Cl₆Rb₂W [C2/m, no. 12], (20-1)-oriented surface, top layer RbCl₃, then W; r2SCAN+U+rVV10; surface formation energy 0.17 J/m2